HSE06@PBE gives the wurtzite BP (10-10) surface (11.1 Å slab) an ionisation energy of 5.4 eV.